r²SCAN+rVV10 run on Cs4ZnAs2 (R-3m) finished: magnetic moment = 0.00 μB per atom